* SnY₂CaO₆ in R3, #146, (10-10) biaxial strain, ε = +3%: B3PW91 computed lowest direct bandgap 5.480 eV
* Cs2AuBr in P4/mmm: GGA-PBEsol Debye temperature from elastic wave velocities 122.4 K
* BiNaFr₂H₂F₄ in I4/mmm, #139: PET-MAD-S 1.6 (machine-learned potential) Voigt–Reuss–Hill shear modulus 25.13 GPa, Young's modulus E in the Hill approximation 58.27 GPa, stiffness matrix element C11 68.37 GPa, stiffness matrix element C12 31.92 GPa, stiffness matrix element C13 -1.46 GPa, stiffness matrix element C33 66.98 GPa
* RhSrNaF₆ in P312, #149: GGA-PBEsol (remark: without LO-TO splitting) highest Γ-point phonon frequency 534 cm⁻¹
* Cd₄HgSSe₄ in Imm2, #44: GGA-PBEsol (remark: without LO-TO splitting) highest Γ-point phonon frequency 251 cm⁻¹
* Ba₄N₂BrI in R-3m, #166: BEEF-vdW E_form -1.27 eV atom⁻¹
* ScGaAl2N4 in Pmm2: GGA-PBEsol volume 11.6 Å³/atom
* CrV₂S₆ in P-31m, #162: r2SCAN+rVV10 density 3.612 g/cm³, avg. NN distance rNN 2.356 angstrom, length of lattice vector a 5.685 angstrom, unit cell dimension c 5.687 angstrom, mean nearest-neighbour (NN) distance of vanadium for a coordination number of 6 2.355 angstrom, mean nearest-neighbour (NN) distance of chromium for a coordination number of 6 2.360 angstrom
* Sn₄Te₄SeS in P2/m, #10: HISS computed bandgap energy 0.00 eV
* Ti₂SnBa₃O₉ in P-3m1, #164: HSE E_form -2.90 eV atom⁻¹
* MoYGe in P4/nmm, #129: PET-OMat-S (machine-learned potential) lowest Γ-point phonon frequency excluding acoustic modes (imaginary reported as negative) 88.90 cm⁻¹
* Al₅In₂P₄As₃ in R3m, #160: MACE-MPA-0 (machine-learned potential) stiffness matrix element C44 28.87 GPa, polycrystalline Poisson's ratio ν (Hill average) 0.312, Vickers hardness (empirical model) 5.191 GPa, longitudinal sound velocity vl (polycrystalline) 5.884 km/s, polycrystalline transverse sound velocity 3.075 km/s, Debye temperature from elastic wave velocities 358.7 K
* TiZrS₃Se in Cm, #8: HSE06+D3(BJ) computed bandgap energy 0.47 eV
* Ir3Pd3Ge2Si in Amm2: GGA-PBEsol electronic density of states near the Fermi level (within about 0.2 eV) 0.477 states/eV per atom
* TiCrSi₃C₅ in P3m1, #156: r²SCAN lowest Γ-point phonon frequency excluding acoustic modes (imaginary reported as negative) 88.68 cm⁻¹
* Al₅CuY in P4/mmm, #123: GGA-PBEsol stiffness matrix element C33 164.3 GPa, stiffness matrix element C44 33.42 GPa, polycrystalline Poisson's ratio ν (Hill average) 0.264, longitudinal sound velocity vl (polycrystalline) 6.186 km/s, polycrystalline transverse sound velocity 3.505 km/s, Debye temperature from elastic wave velocities 446.9 K
* GaAl₂Sc₃N₆ in P3m1, #156: GGA-PBEsol lowest Γ-point phonon frequency excluding acoustic modes (imaginary reported as negative) 78.93 cm⁻¹, relative permittivity εr (electronic contribution, averaged over directions) 6.149, lattice thermal conductivity at 300 K, averaged over x, y and z 39.43 W/m-K, lattice contribution to the thermal conductivity normal to the c axis at 300 K 48.78 W/m-K, orientation-averaged phonon thermal conductivity at 300 K for isotopically pure material 39.82 W/m-K, direction-averaged n(0) 2.480
* Ta₂H in I4₁/amd, #141: GGA-PBEsol E_form -0.14 eV atom⁻¹; vs lab value: Ta2H (phase not stated): formation enthalpy = -32.6 kJ/mol (single crystal, 298 K)
* WGe2 in I4/mmm: GGA-PBEsol E_form -0.03 eV atom⁻¹
* Nb2Ni in I4/mcm: PET-OMat-S (machine-learned potential) volume 15.8 Å³/atom
* Pd3Cu5 in Cmmm, +1.6% uniaxial strain along [001]: MEAM (force field) lowest Γ-point phonon frequency excluding acoustic modes (imaginary reported as negative) 84.03 cm⁻¹
* B2 ZnSc in Pm-3m, #221: r²SCAN electron-phonon resistivity at 300 K 20.1 μΩ cm
* Ni2GeO4 in Fd-3m: HSE magnetization M 0.57 Bohr magnetons per atom
* CaCuAl in P4/nmm, on the lattice of CaPtAl: r2SCAN+SOC electronic density of states near the Fermi level (within about 0.2 eV) 0.479 states/eV per atom